DFT results

According to r2SCAN+rVV10, a surface W atom (bonded to 10 W, and to 2 C and W of the adsorbate; 0.1 Å above the adsorbate-free surface's top heavy atom) beside intact adsorbed W(CO)6 on bare W(110) surface (coverage 0.88 per nm²) (remark: partly dissociated, with a bond stretched by over 18%; at best metastable, as a reacted form is lower) has a shortest W–W bond length of 2.68 Å, a largest bond length d(W–W) of 3.34 Å, a distance from W to the nearest C atom of the adsorbate of 2.24 Å, a largest W(surface)–C(adsorbate) bond distance of 2.26 Å and a d(W–W) to the adsorbate of 2.71 Å.